DFT results

We ran r2SCAN meta-GGA on the Ca-Mg-Ni compound Ca5MgNi4 [C2/m] and found that its small-sphere absorption in water over the 400–700 nm range is 28 μm²/μm³ and its small-sphere absorption in water over the 700–1350 nm range is 8.4 μm²/μm³.

When praseodymium nickel silicide (PrNiSi2) [Cmcm] is calculated with r2SCAN meta-GGA, the small-sphere absorption in water over the 400–700 nm range is 15 μm²/μm³ and the small-sphere absorption in water over the 700–1350 nm range is 6.8 μm²/μm³.

When yttrium copper sulfide (YCu2S3) [C2/m] is calculated with r2SCAN meta-GGA, the small-sphere absorption in water over the 400–700 nm range is 7.1 μm²/μm³ and the small-sphere absorption in water over the 700–1350 nm range is 15 μm²/μm³.

When the Cu-Zn compound Cu4Zn3 [R-3] is calculated with r2SCAN meta-GGA, the small-sphere absorption in water over the 400–700 nm range is 32 μm²/μm³ and the small-sphere absorption in water over the 700–1350 nm range is 0.44 μm²/μm³.

When MgCuSi2As4 [I-4] is calculated with r2SCAN meta-GGA, the small-sphere absorption in water over the 400–700 nm range is 5.4 μm²/μm³ and the small-sphere absorption in water over the 700–1350 nm range is 8.9 μm²/μm³.

When the Mg-Au-Zn compound MgAuZn [P63/mmc] is calculated with r2SCAN meta-GGA, the small-sphere absorption in water over the 400–700 nm range is 17 μm²/μm³ and the small-sphere absorption in water over the 700–1350 nm range is 1.7 μm²/μm³.

When the Y-Co-Sn compound Y2CoSn6 [Cmmm] is calculated with r2SCAN meta-GGA, the small-sphere absorption in water over the 400–700 nm range is 13 μm²/μm³ and the small-sphere absorption in water over the 700–1350 nm range is 5.3 μm²/μm³.

We ran r2SCAN+rVV10 on Ba3ScTe5 [P63/mcm] and found that its small-sphere absorption in water over the 400–700 nm range is 7.6 μm²/μm³ and its small-sphere absorption in water over the 700–1350 nm range is 8.5 μm²/μm³.

We ran r2SCAN+rVV10 on SeTe3 [P4/mmm] and found that its small-sphere absorption in water over the 400–700 nm range is 1.7 μm²/μm³ and its small-sphere absorption in water over the 700–1350 nm range is 0.31 μm²/μm³.

We ran r2SCAN meta-GGA on holmium copper germanide (Ho2CuGe6) [Amm2] and found that its small-sphere absorption in water over the 400–700 nm range is 12 μm²/μm³ and its small-sphere absorption in water over the 700–1350 nm range is 3.4 μm²/μm³.

We ran r2SCAN meta-GGA on the La-Ga compound LaGa4 [I4/mmm] and found that its small-sphere absorption in water over the 400–700 nm range is 11 μm²/μm³ and its small-sphere absorption in water over the 700–1350 nm range is 3.2 μm²/μm³.

When InSn2Bi [Pmmn] is calculated with r2SCAN+rVV10, the small-sphere absorption in water over the 400–700 nm range is 5.2 μm²/μm³ and the small-sphere absorption in water over the 700–1350 nm range is 1.9 μm²/μm³.

When barium magnesium zinc germanide (BaMg2ZnGe) [I4mm] is calculated with r2SCAN meta-GGA, the small-sphere absorption in water over the 400–700 nm range is 18 μm²/μm³ and the small-sphere absorption in water over the 700–1350 nm range is 4.9 μm²/μm³.

We ran r2SCAN meta-GGA on the V-Ni-Ir compound VNi2Ir [I-4m2] and found that its small-sphere absorption in water over the 400–700 nm range is 5.8 μm²/μm³ and its small-sphere absorption in water over the 700–1350 nm range is 2.8 μm²/μm³.

When the Sc-Pd-In compound ScPd2In2 [R-3m] is calculated with r2SCAN meta-GGA, the small-sphere absorption in water over the 400–700 nm range is 16 μm²/μm³ and the small-sphere absorption in water over the 700–1350 nm range is 4.7 μm²/μm³.

We ran r2SCAN meta-GGA on the Sr-Mg-Zn-Ga compound SrMgZn2Ga [I4mm] and found that its small-sphere absorption in water over the 400–700 nm range is 18 μm²/μm³ and its small-sphere absorption in water over the 700–1350 nm range is 5.3 μm²/μm³.

When the Ta-Mo compound Ta3Mo [P4/nmm] is calculated with r2SCAN meta-GGA, the small-sphere absorption in water over the 400–700 nm range is 13 μm²/μm³ and the small-sphere absorption in water over the 700–1350 nm range is 5.8 μm²/μm³.

When titanium niobium boride (Ti3NbB4) [Amm2] is calculated with r2SCAN meta-GGA, the small-sphere absorption in water over the 400–700 nm range is 12 μm²/μm³ and the small-sphere absorption in water over the 700–1350 nm range is 5.2 μm²/μm³.

When niobium telluride (Nb2Te) [P4/nmm] is calculated with r2SCAN+rVV10, the small-sphere absorption in water over the 400–700 nm range is 12 μm²/μm³ and the small-sphere absorption in water over the 700–1350 nm range is 4.2 μm²/μm³.

We ran r2SCAN meta-GGA on Ti2TaAl [Cmcm] and found that its small-sphere absorption in water over the 400–700 nm range is 12 μm²/μm³ and its small-sphere absorption in water over the 700–1350 nm range is 5.1 μm²/μm³.

When the Ag-Au compound Ag5Au [P4/mmm] is calculated with r2SCAN meta-GGA, the small-sphere absorption in water over the 400–700 nm range is 52 μm²/μm³ and the small-sphere absorption in water over the 700–1350 nm range is 0.48 μm²/μm³.

We ran r2SCAN meta-GGA on the Mg-Ag-Ga compound Mg3Ag2Ga9 [Immm] and found that its small-sphere absorption in water over the 400–700 nm range is 7.3 μm²/μm³ and its small-sphere absorption in water over the 700–1350 nm range is 2.6 μm²/μm³.

When Mg2Pt3CuSi4 [P-4m2] is calculated with r2SCAN meta-GGA, the small-sphere absorption in water over the 400–700 nm range is 30 μm²/μm³ and the small-sphere absorption in water over the 700–1350 nm range is 3.9 μm²/μm³.

We ran r2SCAN+rVV10 on silver tin telluride (AgSn2Te4) [R-3m] and found that its small-sphere absorption in water over the 400–700 nm range is 11 μm²/μm³ and its small-sphere absorption in water over the 700–1350 nm range is 7.0 μm²/μm³.